Computed values

Calculations on fluorite-type UN2 with DFT-r2SCAN yield an E_f of -1.6 eV per atom.
Calculations on SrCuN (strontium copper nitride) (Pnma) with DFT-r2SCAN yield a highest infrared-active longitudinal optical mode frequency of 769 cm⁻¹.